DFT results

According to HSE06 ΔSCF on r2SCAN+rVV10 geometries, an O atom (in C6H15HfO3; bonded to C and Hf; one of 3 alike) of the adsorbed product of the step O-H* + Hf(OEt)4 → O-Hf(OEt)3* + EtOH on (101) face of alpha-cristobalite SiO2 carrying 4.9 hydroxyls per square nanometre as single silanols (adsorbed at an areal density of 0.61/nm²) (remark: its lab check passed, but had no case like this; the product may have lower forms) has an O 1s BE (vs. E_vac of the adsorbate-free surface, one-point calibration to experiment) of 536.59 eV and an O 1s core-level shift with respect to the substrate line of -1.36 eV. At the r2SCAN ΔSCF on r2SCAN+rVV10 geometries level, a surface O atom (bonded to H and 2 Al, and to Mo of the adsorbate; donating 2 H bonds to O; level with the adsorbate-free surface's top heavy atom; one of 2 alike) beside the adsorbed product of the step O-H* + MoOCl4 → O-MoOCl3* + HCl on hydroxylated α-Al2O3(0001), with 15.3 bridging OH per nm² (coverage 0.73 per nm²) (remark: its lab check passed, but had no case like this; the product may have lower forms) shows an O 1s BE (vs. E_vac of the adsorbate-free surface, one-point calibration to experiment) of 535.95 eV, an O 1s core-level shift with respect to the substrate line of 1.71 eV, an O 1s XPS shift due to initial-state effects, measured from the substrate's own peak of 1.47 eV and a final-state component of the O 1s CLS (referenced to the substrate line) of 0.24 eV.